Calculated properties

Crystal	Symmetry	System	Method	Remark	Result
cubic Sc2O3	Ia-3	Al on Sc's site next to F on O's site, in its lowest form at each charge	DFT-HSE06	not checked against measurements	Ω_rel for q = +1 with EF at the valence-band maximum -6.5 Å³; defect relaxation volume in charge state +1 at EF = E_CBM -5.2 Å³; minimum dE_f/dε over defect orientations for biaxial tensile strain in the (001) plane, q = +1, EF at the VBM 59 meV/%; max. slope of formation energy vs. (001) biaxial tensile strain across orientational variants of the defect, q = +1, EF = VBM 99 meV/%; dE_f/dε for uniaxial stress ∥ [110] (ε > 0 in tension, q = +1, EF = E_VBM, min. over orientations) 8 meV/%; upper limit over orientations of the formation energy vs. tensile strain slope, uniaxial stress along [110], charge +1, Fermi energy at the valence band edge 63 meV/%
atomic H adsorbed on Si-terminated CoSi2(111) precovered with 5.4 Co per nm²	-	1.12 nm² cell	optB88-vdW//rev-vdW-DF2	the same calculation in rev-vdW-DF2 missed its lab check on clean surfaces	ΔEf (vs. H2(g)) -0.18 eV; adsorption energy penalty vs. the clean surface (positive = weaker binding) 0.13 eV
T-phase (P42/nmc) ZrO2 (001) film with 4 layers of metal ions and vacuum on both sides	-	hkl in the 3.6 × 3.6 × 5.2 Å cell setting, 2 H2O/26 Å² adsorbed on each face	HSE06 on r²SCAN+rVV10 geometries	not checked against measurements; it may have no barrier to the lower form; sensitive to the arrangement of H; only metastable; the k-mesh can miss a band edge	electron affinity E_vac − EC (bulk EC, avg. of both faces) 0.34 eV
elementary step Si2H6(ads) → SiH3SiH2(ads) + H(ads) on CsCl-structured RuSi(110) terminated by both Ru and Si, at CO precoverage of 6.2 nm⁻²	-	slab cell with a surface area of 0.97 nm²	rev-vdW-DF2	the saddle has no imaginary mode on a rigid slab	r(Si···H) of the scissile bond in the transition structure 1.67 Å; q_Bader(ads) at the TS 0.13 e; ZPE correction to the forward barrier -0.03 eV
initially bare α-MoO3(010), after replacing 1.5 O per nm² by S	-	reaction O(surface) + H2S(g) → S(surface) + H2O(g), 1.29 nm² slab cell	RPA@PBEsol//r²SCAN+rVV10	not checked against measurements; the slab may be too thin	average reaction energy from zero to this coverage -0.22 eV
dissociation of SiH2I2* into SiHI2* and H* on the Si-terminated C54 TiSi2(111) surface precovered with 15.4 F atoms/nm²	-	slab cell with a surface area of 1.36 nm²	optB88-vdW//rev-vdW-DF2	the same calculation in rev-vdW-DF2 missed its lab check on clean surfaces' barriers; the surface itself rearranges; the layer rearranges into a lower form than its reference; the layer has a lower arrangement that the search missed; counts from the reactant's rearranged layer; the top may be too high, as its layer is in a higher form than the reactant's; may include a further rebuilding of the surface	activation energy from the adsorbed reactant 1.31 eV
ML WS2	-	one impact of a neutral 15 eV Ar atom, at normal incidence, lateral offsets 0.49 Å from S at the top and 1.42 Å from W 1.6 Å down from the top, surface at 0 K	r²SCAN molecular dynamics	not checked against measurements; one trajectory, not a mean	exit energy of the reflected Ar 5.87 eV; percentage of initial kinetic energy retained by the reflected argon 39.2 %; Ar reflection angle (from the surface normal) 23 °; total scattering angle of reflected Ar with respect to the incident beam direction 157 °
bond scission CH3CH(CH3)OH* → CH3CH(CH2)OH* + H* on Mo(110) bearing 1.1 coadsorbed toluene per nm²	-	slab cell with a surface area of 1.75 nm²	harmonic transition-state theory on RPBE//rev-vdW-DF2	may be too fast, as any rise to the separated fragments isn't counted	log10(kf/s⁻¹) at 200 °C 2.8; log10(kf/s⁻¹) at 300 °C 4.5; log10(kf/s⁻¹) at 400 °C 5.7
clean monoclinic HfO2(-111) slab	-	surface Hf atom (bonded to 6 O, and to O of the adsorbate; 0.8 Å below the adsorbate-free surface's top heavy atom) beside intact adsorbed Si(OEt)4, coverage = 0.76/nm2	r²SCAN ΔSCF on r²SCAN+rVV10 geometries	its lab check passed, but had no case like this; its calibration, in a metal, may not carry over; less sure for a transition metal in a compound	binding energy Eb of the hafnium 4f7/2 level with respect to the vacuum level of the surface without adsorbates (calibrated to one measured line) 21.43 eV
the transition state of the gas-phase reaction Ru(C2H5)Cp(CO)2 + Si(OH)3(Si(OH)3) → Ru(Si(OH)3)(C2H5)(CO)2 + Si(OH)3(cyclo[CHCHCHCHCH])	-	singlet path, step 1 of 2; second reactant: a molecular model of an oxygen vacancy, which is an Si-Si bond; surface modeled: silica	ωB97X-D3(BJ)	-	ruthenium–carbon distance for the bond that the reaction cleaves 2.27 Å; Ru-C Mayer bond order (bond broken by the reaction) 1.28; length of the Si-Si bond cleaved in the reaction 2.50 Å; Mayer bond order of the Si-Si bond cleaved in the reaction 0.64; Ru–Si distance (bond formed in the reaction) 2.81 Å; ruthenium-silicon bond order from Mayer analysis for the bond that the reaction forms 0.29
NaCl	Fm-3m	in tension along [111], other stresses relaxed	DFT-r2SCAN	past the first instability in r2SCAN	strain energy at 37.5% tensile strain 322.0 meV atom⁻¹; strain energy at 40% tensile strain 361.1 meV atom⁻¹; strain energy at 42.5% tensile strain 401.5 meV atom⁻¹; strain energy at 45% tensile strain 442.9 meV atom⁻¹; strain energy at 47.5% tensile strain 485.3 meV atom⁻¹; strain energy at 50% tensile strain 528.4 meV atom⁻¹
HfC	Fm-3m	Li migration by the vacancy mechanism, on Hf's site, paired with a vacancy of Hf	RPBE on r²SCAN geometries	not checked against measurements	solute–vacancy binding enthalpy at 0 K (positive when the pair is bound) 2.45 eV
supported Co_4 cluster on NH2- and NH-covered β-Si3N4(10-10) (4.5 and 4.5 per nm², respectively)	-	lowest-energy isomer identified, without surface reaction	HSE06+D3(BJ)//r²SCAN+rVV10	the same calculation in r2SCAN+rVV10 missed its lab check; an atom lies within the surface	per-atom atomisation energy of the adsorbed cluster into gas-phase atoms, leaving the clean slab 1.92 eV; reaction energy for dissociation into adsorbed fragments of 2 and 2 atoms 1.10 eV
gas-phase dissociative ionization e⁻ + CrO2(OEt)2 → CrO(OEt)2 + O⁺ + 2 e⁻	-	-	B2GP-PLYP-D3(BJ)//ωB97X-D3(BJ)	not checked against measurements; the double hybrid and the other functionals disagree; spin-contaminated	thermochemical threshold at 0 K 20.12 eV
vapor-phase conversion of TaHCl4 and SiH4 into TaH2Cl3 and SiH3Cl by exchange of ligands	-	-	r²SCAN-D4//ωB97X-D3(BJ)	not checked against measurements	activation enthalpy ΔH‡ at 298 K for the singlet pathway from isolated reactants 87.7 kJ mol⁻¹
wurtzite GaN	-	boron–iron complex (B_Ga–Fe_Ga), charge +1, spin 3, about C1 symmetry, nucleus: Ga with 4 N at 1.93 to 1.95 Å, 3.16 Å from the atom with the most spin	DD-PBE0 on HSE06 geometries	a state with opposed spins is lower; not HSE06's ground state	⁶⁹Ga quadrupolar coupling constant CQ 11.2 MHz; spin density integrated over the atom's Voronoi cell 0.006 electrons